formula  symmetry  functional  incompressibility [GPa]
Zr3InC  No. 221  PET-MAD-S 1.6 (machine-learned potential)  128
HfTiLi  No. 129  PBEsol  38